First-principles data

RPBE gives Mg grain boundary diffusion along the Σ9 (221)[1-10] symmetric tilt boundary in fcc Al (remark: the same calculation in r2SCAN missed its lab check) a ΔE_seg (reference: most stable solute site in bulk Al, negative = segregation favored) of -0.15 eV.